First-principles data

1. monoclinic hafnium dioxide, Hf-site Bi (Bi$_\text{Hf}$), 0 charge state, S = 1/2, symmetry close to C1: HSE06 (remark: this charge is never the stable one) integrated spin density summed over all Bi sites 0.24 electrons, integrated spin density summed over all Hf sites 0.02 electrons, integrated spin density summed over all O sites 0.74 electrons